First-principles data

r2SCAN run on Zn3In2O6 (P21/m), (001) surface, ending in 3 O over 3 Zn finished: theoretical band gap at the surface = 1.21 eV
r2SCAN+rVV10 run on PdTe2O5(110) (C2/c, no. 15), top layer Te (out of TeO2), then O, 2 O (out of TeO2) and Te finished: theoretical band gap at the surface = 1.05 eV
r2SCAN run on LaInWO6(10-10) (P-31c, no. 163), top layer In (out of InW), then 2 O, 2 O, W (out of InW) and 2 O finished: theoretical band gap at the surface = 2.41 eV
r2SCAN+rVV10 run on Cs2PtCl4 (P4/mmm), (110) surface, ending in half a plane of Cs over Cl finished: theoretical band gap at the surface = 2.35 eV
r2SCAN+U run on La2NiScO6 (P21/c), (10-1) surface, ending in O over O and O finished: theoretical band gap at the surface = 0.90 eV
r2SCAN+rVV10 run on C12H12BIN8Pb(010) (P-1, no. 2), top layer I, then N finished: theoretical band gap at the surface = 3.86 eV
r2SCAN run on Ruddlesden–Popper Ba3Sn2O7(112), top layer half a layer of BaO, then Sn finished: theoretical band gap at the surface = 0.00 eV
r2SCAN run on barium hexahydroxocuprate(II) (Ba2Cu(OH)6) (P21/c, no. 14), (010) face, top layer H, then half a layer of O4H2 and BaH finished: theoretical band gap at the surface = 1.77 eV
r2SCAN run on CaScS2F(100) (P4/nmm, no. 129), top layer CaScS2F, then CaScS2F finished: theoretical band gap at the surface = 0.38 eV
r2SCAN run on Ca2ZrTiN4(111) (P2/m, no. 10), top layer 2 N, then Ca2ZrTi finished: theoretical band gap at the surface = 0.47 eV
r2SCAN run on CeY3S6 (P21/m), (100) surface, ending in Ce over S finished: theoretical band gap at the surface = 0.44 eV
r2SCAN run on CaCuO2(111) (Cmmm, no. 65), top layer half a layer of O, then O and CaCu finished: theoretical band gap at the surface = 0.52 eV